Al2GaPAs2 (Imm2) (+2.25% shear strain between [100] and [001]) was studied in r²SCAN+D4, where its theoretical band-gap energy equals 1.7 eV.
RhSn2 (Cmce, no. 64) ([100] axis strained uniaxially by +2%) was studied in r2SCAN meta-GGA, where its theoretical band-gap energy equals 0.0 eV. Measurements on unstrained RhSn2 (C16, I4/mcm) find a band gap of 0 eV (a metal, no gap).
MnIr3Al2 (P-3m1, no. 164) (at 10 GPa) was studied in PBEsol+DMFT, where its theoretical band-gap energy equals 0.0 eV.
Within HSE06 hybrid DFT, NaSrHgBi (F-43m) (-1.5% biaxial strain in the (001) plane) is found to have a theoretical band-gap energy of 0.6 eV.